Computed values

| Compound | Space group | System | Method | Result |
|---|---|---|---|---|
| Gd3Si7 | Cmmm | - | r2SCAN meta-GGA | lowest optical phonon at the zone centre (negative if imaginary) -107.5 cm⁻¹ |
| Ca<sub>2</sub>RuCu<sub>3</sub>O<sub>6</sub> | C2/m | - | MACE-MPA-0 (machine-learned potential) | lowest optical phonon at the zone centre (negative if imaginary) 44.20 cm⁻¹ |
| La6UO12 | R-3 | +1.5% biaxial strain in the (0001) plane, other dimensions held | r2SCAN meta-GGA | lowest optical phonon at the zone centre (negative if imaginary) 82.65 cm⁻¹; mean electronic relative permittivity 4.261; long-wavelength refractive index (mean over directions) 2.064; birefringence (extraordinary less ordinary index) -0.049 |
| YLuMg<sub>2</sub>P<sub>2</sub>O<sub>2</sub> | P2/m | - | MACE-MPA-0+D3(BJ) (machine-learned potential) | lowest optical phonon at the zone centre (negative if imaginary) 81.45 cm⁻¹ |